Simulation summary

crystal	space group	method	remark	electron band mass [m_e]
Ba₂SrPbSe₄	P2/m	MS2	doubtful	0.45
CdZn₂Te₃	P31m	r2SCAN+D3(BJ)	-	0.12
CaHg₂Zn₂S₅	R3m	DFT (PBEsol)	-	0.12
Mg2In2S2Se3	P-3m1	MGGAC	-	0.23
Ba₂SrPbTe₃S	Pm	DFT (r2SCAN)	doubtful	0.45
InGaAlN3	Cm	DFT (LDA)	-	0.18
Pb5Te3SSe	Cm	rMS-RPBEl	doubtful	0.22
ordered Mg₀.₄Hg₀.₂Zn₀.₄S	R3m	AM05	-	0.19
CsB₂NbO₆	R-3m	N12	doubtful	1.11
BaY2O4	Fd-3m	hybrid DFT (HSE06)	-	0.46
GaTaO4	Cmmm	DFT (PBEsol)	-	0.60
Ba₂CdTeO₆	R-3	LDA (VWN)	-	0.26